Calculated properties

crystal, case, functional, remark, "energy of the transition state less that on the clean surface, both relative to the gas [eV]"
dissociation of adsorbed N2H4 into adsorbed NH2NH and H on NH-precovered Ir(111) (7.8 NH per nm²), 1.03 nm² cell, RPBE//rev-vdW-DF2, -, 1.20
reaction RhCp(CO)2* → Rh(CO)2* + (Cp)* on Rh(111) precovered with 10.2 O per nm², 1.57 nm² cell, optB88-vdW//rev-vdW-DF2, "the same calculation in rev-vdW-DF2 missed its lab check on clean surfaces' barriers; the barrier may be far too high, as the path may not begin at the reactant's lowest pose; DFT didn't follow the whole path; the clean surface's value is doubtful; it binds differently on the clean surface", 3.14
reaction Cu(hfac)(vtms)* → Cu(CF3C(O)CC(CF3)O)(vtms)* + H* on Al-terminated θ-CuAl2(001) precovered with 15.9 Al per nm², "1.83 nm² cell, hfac: hexafluoroacetylacetonate, vtms: vinyltrimethylsilane, SiC5H12", r2SCAN+rVV10//rev-vdW-DF2, "the same calculation in rev-vdW-DF2 missed its lab check on clean surfaces' barriers; the barrier may be far too high, as the path may not begin at the reactant's lowest pose; the clean surface was searched harder than the layer", 1.46
reaction Mo((CH3)3CN)2(N(CH3)2)2* → Mo(CH3C(CH2)(CH3)N)((CH3)3CN)(N(CH3)2)2* + H* on Mo(110) precovered with 24.0 B per nm², 1.75 nm² cell, RPBE//rev-vdW-DF2, the search may have missed a lower arrangement of the layer; it binds differently on the clean surface, -0.07